DFT results

ErScNi (space group Pm, No. 6) / r²SCAN / cell volume per atom 20.4 Å^3/atom
Hf5Ir3B (space group P63/mcm), (0001) surface / PBEsol / E_surf 2.02 J m⁻²
Ba2Sr2HfZr3O12 (space group P2_1, No. 4), V_O / the study of a defect (r2SCAN, against HSE06's band edges) / oxygen vacancy formation energy (oxygen-poor limit, EF at midgap) -2.02 eV
ScTi5N3 (space group C2/m, No. 12), V_N× / PBEsol / change in total supercell magnetisation on introducing a vacancy 0.00 μB